DFT results

Task: estimate the r2SCAN+rVV10 result for a C atom (in C2H7O3Si; bonded to 3 H and O; one of 2 alike) of the adsorbed product of the step O-Si(OMe)3* + H2O → O-Si(OH)(OMe)2* + MeOH (earlier: Si(OMe)4 binds at O-H and loses OMe as MeOH) on amorphous SiO<sub>2</sub> with 4.1 OH groups/nm² (coverage 0.69 × 10¹⁴ cm⁻²) (remark: one small patch, and a learned potential made the glass; the surface is metastable, as it has a lower form; the product may have lower forms).
Answer: bond length C-H 1.09 Å, bond length C-O 1.42 Å and height above the adsorbate-free surface's top heavy atom 2.7 Å